Simulation summary

| Crystal | System | Theory | Remark | Result |
|---|---|---|---|---|
| a-SiO2 with an OH site density of 4.1 sites/nm² | reaction Mo(CO)6 → Mo(CO)5* + CO at a full inhibitor layer of octylphosphonic acid (bound by OctPO3H2 + OH* → PC8H18O3* + H2O; 4.1 per nm²), A = 1.45 nm² per cell | HSE06-D3(BJ)//r²SCAN+rVV10 | not checked against measurements; from a constrained structure, not a true saddle; one patch of a glass that a learned potential made; the slab has a lower form | ΔE_TS (vs. separated reactants) 5.91 eV; activation barrier from the adsorbed state 6.43 eV; ΔE_TS, inhibited minus uninhibited surface, each at its best site 5.66 eV |
| bare (0001) face of ruthenium | reaction CoCp2 → C10H9Co* + H* (by C-H scission; CoCp2 = bis(cyclopentadienyl)cobalt) at a full inhibitor layer of acetic acid (bound by AcOH → C2H3O2* + ½ H2; 7.6 per nm²), A = 1.57 nm² per cell | rev-vdW-DF2//r²SCAN+rVV10 | not checked against measurements; from a constrained structure, not a true saddle; the inhibitors move aside, over an unknown barrier | ΔE_TS (vs. separated reactants) 5.31 eV; activation barrier from the adsorbed state 5.61 eV; ΔE_TS, inhibited minus uninhibited surface, each at its best site 6.75 eV |
| bare (110) face of tungsten | reaction [C3H5O]* + HfCl4 → Cl* + [C3H5O]HfCl3 at a full inhibitor layer of acetone (bound by acetone → C3H5O* + ½ H2; 4.7 per nm²), A = 1.48 nm² per cell | rev-vdW-DF2//r²SCAN+rVV10 | not checked against measurements; the top may be a constrained point on the way into the layer | ΔE_TS (vs. separated reactants) -0.29 eV |
| bare (110) face of molybdenum | reaction [C6H13S]* + MoCl5 → Cl* + [C6H13S]MoCl4* at a full inhibitor layer of hexanethiol (bound by HexSH → C6H13S* + ½ H2; 5.9 per nm²), A = 1.54 nm² per cell | optB88-vdW//r²SCAN+rVV10 | not checked against measurements; the top may be a constrained point on the way into the layer | ΔE_TS (vs. separated reactants) 1.37 eV |